MACE-MPA-0+D3(BJ) (machine-learned potential) run on ordered Ta0.5Nb0.5Cl4 in #5 finished: bulk modulus B = 14 GPa
DFT-PBEsol run on trirutile-type magnesium tantalate (001), 4.6 Å thick film finished: electron affinity (EA) = 5.77 eV
DFT-PBEsol run on KC (potassium carbide) in #71, (100) surface, 7.0 Å thick film finished: electron affinity (EA) = 0.94 eV
GFN1-xTB (tight binding) run on 2H-WS2 in P63/mmc, neutral O interstitial, under +2% of biaxial strain in the (0001) plane, 24-atom cell finished: calculated max. energy gap near EF = 0.980 eV, calculated HOMO-LUMO energy gap ΔEHL = 0.980 eV [experiment: undoped WS2 (P63/mmc): band gap = 1.4 eV (bulk, indirect)]
PET-OMat-S (machine-learned potential) run on ordered Mg0.25Cd0.5Zn0.25Te in #82 finished: E_f = -0.57 eV/atom
DFT-PBEsol run on Ni-Al-In compound Ni6Al2In7 in #146 (remark: doubtful: it includes the strain energy of another functional's geometry) finished: E_f = -0.25 eV/atom
HSE06@PBE run on alpha-hafnium nitride bromide, nanosheet, number of layers: 3 finished: ionisation energy = 6.78 eV
DFT (r2SCAN) run on Ge2PbSeTe2 in #156, neutral Ge-on-Pb antisite defect, 24 atoms per supercell finished: average nearest-neighbor outward relaxation at the defect site = -0.200 Å, maximum atomic displacement in the host lattice = 0.203 Å